monoclinic Na<sub>3</sub>Sc<sub>2</sub>InSe<sub>6</sub> (C2/m, No. 12) | r2SCAN + SOC | valence-band spin splitting 0.00 meV | valence-band spin-splitting strength α<sub>v</sub> 0.00 eV Å | CB spin splitting 0.00 meV | conduction-band spin-splitting coefficient α 0.00 eV Å
tetragonal Rb<sub>2</sub>PbI<sub>2</sub>Br<sub>2</sub> (I4/mmm, No. 139) | r2SCAN + SOC | valence-band spin splitting 0.00 meV | valence-band spin-splitting strength α<sub>v</sub> 0.00 eV Å | CB spin splitting 0.00 meV | conduction-band spin-splitting coefficient α 0.00 eV Å
orthorhombic Cu<sub>2</sub>SiS<sub>3</sub> (Fdd2, No. 43) | r2SCAN + SOC | valence-band spin splitting 0.00 meV | valence-band spin-splitting strength α<sub>v</sub> 0.06 eV Å | CB spin splitting 0.00 meV
monoclinic C<sub>5</sub>H<sub>8</sub>N<sub>10</sub> (P2<sub>1</sub>, No. 4) | r2SCAN + SOC | valence-band spin splitting 0.00 meV | CB spin splitting 0.00 meV
trigonal SrPdWO<sub>6</sub> (P312, No. 149) | r2SCAN + SOC | valence-band spin splitting 110 meV | CB spin splitting 20 meV
orthorhombic Na<sub>2</sub>Sb(SO<sub>4</sub>)F<sub>3</sub> (Cmce, No. 64) | r2SCAN + SOC | valence-band spin splitting 0.00 meV | valence-band spin-splitting strength α<sub>v</sub> 0.00 eV Å | CB spin splitting 0.00 meV | conduction-band spin-splitting coefficient α 0.00 eV Å
rhombohedral NaBi<sub>2</sub>SbO<sub>6</sub> (R3, No. 146) | r2SCAN + SOC | valence-band spin splitting 12 meV | CB spin splitting 380 meV
monoclinic Na<sub>2</sub>LiSc<sub>3</sub>Se<sub>6</sub> (C2/m, No. 12) | r2SCAN + SOC | valence-band spin splitting 0.00 meV | valence-band spin-splitting strength α<sub>v</sub> 0.00 eV Å | CB spin splitting 0.00 meV | conduction-band spin-splitting coefficient α 0.00 eV Å
NaThON (R-3m) | r2SCAN + SOC | valence-band spin splitting 0.00 meV | valence-band spin-splitting strength α<sub>v</sub> 0.00 eV Å | CB spin splitting 0.00 meV | conduction-band spin-splitting coefficient α 0.00 eV Å
AuSbCl6 (P-1) | r2SCAN + SOC | valence-band spin splitting 0.00 meV | valence-band spin-splitting strength α<sub>v</sub> 0.00 eV Å | CB spin splitting 0.00 meV | conduction-band spin-splitting coefficient α 0.00 eV Å
C30H20Cd3N14S12 (P-1) | r2SCAN + SOC | valence-band spin splitting 0.00 meV | valence-band spin-splitting strength α<sub>v</sub> 0.00 eV Å | CB spin splitting 0.00 meV | conduction-band spin-splitting coefficient α 0.00 eV Å
tetragonal Ba<sub>4</sub>P<sub>2</sub>O (I4/mmm, No. 139) | r2SCAN + SOC | valence-band spin splitting 0.00 meV | valence-band spin-splitting strength α<sub>v</sub> 0.00 eV Å | CB spin splitting 0.00 meV | conduction-band spin-splitting coefficient α 0.00 eV Å
monoclinic Mg<sub>4</sub>GeSe<sub>6</sub> (Cc, No. 9) | r2SCAN + SOC | valence-band spin splitting 0.00 meV | valence-band spin-splitting strength α<sub>v</sub> 0.09 eV Å | CB spin splitting 0.00 meV
monoclinic lanthanum metaborate (C2/c, No. 15) | r2SCAN + SOC | valence-band spin splitting 0.00 meV | valence-band spin-splitting strength α<sub>v</sub> 0.00 eV Å | CB spin splitting 0.00 meV | conduction-band spin-splitting coefficient α 0.00 eV Å
triclinic Rb<sub>2</sub>Bi(ClO<sub>4</sub>)<sub>5</sub> (P-1, No. 2) | r2SCAN + SOC | valence-band spin splitting 0.00 meV | valence-band spin-splitting strength α<sub>v</sub> 0.00 eV Å | CB spin splitting 0.00 meV | conduction-band spin-splitting coefficient α 0.00 eV Å
TlCaLaCl6 (P-31c) | r2SCAN + SOC | valence-band spin splitting 0.00 meV | valence-band spin-splitting strength α<sub>v</sub> 0.00 eV Å | CB spin splitting 0.00 meV | conduction-band spin-splitting coefficient α 0.00 eV Å
monoclinic C<sub>6</sub>H<sub>8</sub>Ag<sub>5</sub>N<sub>3</sub>O<sub>11</sub>S<sub>2</sub> (C2/m, No. 12) | r2SCAN + SOC | valence-band spin splitting 0.00 meV | valence-band spin-splitting strength α<sub>v</sub> 0.00 eV Å | CB spin splitting 0.00 meV | conduction-band spin-splitting coefficient α 0.00 eV Å
trigonal Tl<sub>2</sub>SnF<sub>6</sub> (P-3m1, No. 164) | r2SCAN + SOC | valence-band spin splitting 0.00 meV | valence-band spin-splitting strength α<sub>v</sub> 0.00 eV Å | CB spin splitting 0.00 meV | conduction-band spin-splitting coefficient α 0.00 eV Å
monoclinic Rb<sub>5</sub>Zr<sub>2</sub>F<sub>13</sub> (C2/m, No. 12) | r2SCAN + SOC | valence-band spin splitting 0.00 meV | valence-band spin-splitting strength α<sub>v</sub> 0.00 eV Å | CB spin splitting 0.00 meV | conduction-band spin-splitting coefficient α 0.00 eV Å
triclinic C<sub>14</sub>H<sub>12</sub>F<sub>3</sub>NO<sub>4</sub> (P-1, No. 2) | r2SCAN + SOC | valence-band spin splitting 0.00 meV | valence-band spin-splitting strength α<sub>v</sub> 0.00 eV Å | CB spin splitting 0.00 meV | conduction-band spin-splitting coefficient α 0.00 eV Å
monoclinic NaSn(CO<sub>3</sub>)(PO<sub>4</sub>) (P2<sub>1</sub>/m, No. 11) | r2SCAN + SOC | valence-band spin splitting 0.00 meV | valence-band spin-splitting strength α<sub>v</sub> 0.00 eV Å | CB spin splitting 0.00 meV | conduction-band spin-splitting coefficient α 0.00 eV Å
monoclinic C<sub>15</sub>H<sub>16</sub>O<sub>3</sub>S (Pc, No. 7) | r2SCAN + SOC | valence-band spin splitting 0.00 meV | CB spin splitting 0.00 meV
orthorhombic BaLaAuSe<sub>2</sub>S (Cmcm, No. 63) | r2SCAN + SOC | valence-band spin splitting 0.00 meV | valence-band spin-splitting strength α<sub>v</sub> 0.00 eV Å | CB spin splitting 0.00 meV | conduction-band spin-splitting coefficient α 0.00 eV Å
monoclinic Sr<sub>3</sub>Si<sub>8</sub>P<sub>14</sub> (P2<sub>1</sub>/c, No. 14) | r2SCAN + SOC | valence-band spin splitting 0.00 meV | valence-band spin-splitting strength α<sub>v</sub> 0.00 eV Å | CB spin splitting 0.00 meV | conduction-band spin-splitting coefficient α 0.00 eV Å